Within optB86b-vdW on r2SCAN geometries, the point defect Li_Si in TiSi2 (No. 63) (lowest-energy inequivalent site, rich limits bounded by the elemental phases or spontaneous vacancy formation, competing compounds not considered) (remark: not checked against measurements) is found to have a heat of solution of bulk lithium at the Ti-rich limit of -0.69 eV and a heat of solution of bulk lithium at the Si-rich limit of 0.16 eV.

One N2 molecule in amorphous WO3 (at one cell's lowest site, centred 3.02 Å from the nearest atom of the undisturbed glass, closest contact N to W 2.62 Å) was studied in r2SCAN on r2SCAN+rVV10 geometries (remark: not checked against measurements; a learned potential made the glass; its cells are open ones, with large voids), where its dissolution energy (referenced to the free gas, negative if favorable) equals -0.19 eV.

Hf on V's site in VN (P-6m2) (rich limits set by the pure elements or spontaneous vacancies, ignoring other compounds) was studied in RPBE on r2SCAN geometries (remark: not checked against measurements), where its heat of solution of bulk hafnium at the V-rich limit equals 0.93 eV and its heat of solution of bulk hafnium at the N-rich limit equals -1.02 eV.

Within r2SCAN+rVV10 on r2SCAN geometries, K interstitial in a-HfAl2O5 (total charge +1, EF halfway between the band edges, sample mean over cells with the metal at each cell's lowest-energy site) (remark: not checked against measurements; a learned potential made the glass; the glass settled further in some cells) is found to have a solution energy referenced to bulk K of -1.58 eV and a solution energy relative to a free K atom of -2.50 eV.